Computed values

r2SCAN+rVV10 predicts that Sr10Bi3Sb3 (space group P-62m) has a strontium 4d density of states at the Fermi energy per eV per strontium atom of 0.054, a bismuth 6s density of states at the Fermi energy per eV per bismuth atom of 0.002, a bismuth 6p density of states at the Fermi energy per eV per bismuth atom of 0.012, an antimony 5s density of states at the Fermi energy per eV per antimony atom of 0.002 and an antimony 5p density of states at the Fermi energy per eV per antimony atom of 0.011.
r²SCAN gives HfTi3Al2 (space group P-3m1) a hafnium 5d density of states at the Fermi energy per eV per hafnium atom of 0.86, a titanium 3d density of states at the Fermi energy per eV per titanium atom of 1.38 and an aluminum 3p density of states at the Fermi energy per eV per aluminum atom of 0.18.
r²SCAN predicts that Sc3WRu4 (space group R-3m) has a scandium 3d density of states at the Fermi energy per eV per scandium atom of 0.14, a tungsten 5d density of states at the Fermi energy per eV per tungsten atom of 0.34 and a ruthenium 4d density of states at the Fermi energy per eV per ruthenium atom of 0.19.
r²SCAN gives WCoNi2 (space group Cmcm) a tungsten 5d density of states at the Fermi energy per eV per tungsten atom of 0.57, a cobalt 3d density of states at the Fermi energy per eV per cobalt atom of 0.43 and a nickel 3d density of states at the Fermi energy per eV per nickel atom of 0.32.
r²SCAN predicts that Sc3RuAu2 (space group P4/mmm) has a scandium 3d density of states at the Fermi energy per eV per scandium atom of 0.57, a ruthenium 4d density of states at the Fermi energy per eV per ruthenium atom of 0.27 and a gold 5d density of states at the Fermi energy per eV per gold atom of 0.093.
r²SCAN predicts that V3CrIn2C2 (space group P3m1) has a vanadium 3d density of states at the Fermi energy per eV per vanadium atom of 0.78, a chromium 3d density of states at the Fermi energy per eV per chromium atom of 0.34, an indium 5s density of states at the Fermi energy per eV per indium atom of 0.013, an indium 5p density of states at the Fermi energy per eV per indium atom of 0.13 and a carbon 2p density of states at the Fermi energy per eV per carbon atom of 0.044.
r²SCAN gives Ca3Pt2Si4 (space group C2/m) a calcium 3d density of states at the Fermi energy per eV per calcium atom of 0.21, a platinum 5d density of states at the Fermi energy per eV per platinum atom of 0.17 and a silicon 3p density of states at the Fermi energy per eV per silicon atom of 0.25.
r²SCAN predicts that MnCrN2 (space group P63/mmc) has a manganese 3d density of states at the Fermi energy per eV per manganese atom of 0.24, a chromium 3d density of states at the Fermi energy per eV per chromium atom of 0.44 and a nitrogen 2p density of states at the Fermi energy per eV per nitrogen atom of 0.11.
r²SCAN gives Co5Al (space group C2/m) a cobalt 3d density of states at the Fermi energy per eV per cobalt atom of 0.89 and an aluminum 3p density of states at the Fermi energy per eV per aluminum atom of 0.22.
r²SCAN gives Ra2Ag5AmS6 (space group C2/m) a silver 4d density of states at the Fermi energy per eV per silver atom of 0.018, a radium 6d density of states at the Fermi energy per eV per radium atom of 0.014, an americium 6d density of states at the Fermi energy per eV per americium atom of 0.005, an americium 5f density of states at the Fermi energy per eV per americium atom of 1.37 and a sulfur 3p density of states at the Fermi energy per eV per sulfur atom of 0.081.
r²SCAN predicts that Sc8GeP3Te4 (space group R-3m) has a scandium 3d density of states at the Fermi energy per eV per scandium atom of 0.69, a germanium 4s density of states at the Fermi energy per eV per germanium atom of 0.002, a germanium 4p density of states at the Fermi energy per eV per germanium atom of 0.077, a phosphorus 3p density of states at the Fermi energy per eV per phosphorus atom of 0.044, a tellurium 5s density of states at the Fermi energy per eV per tellurium atom of 0.003 and a tellurium 5p density of states at the Fermi energy per eV per tellurium atom of 0.072.
r2SCAN+rVV10 predicts that HI8 (space group P-1) has a hydrogen 1s density of states at the Fermi energy per eV per hydrogen atom of 0.001 and an iodine 5p density of states at the Fermi energy per eV per iodine atom of 0.27.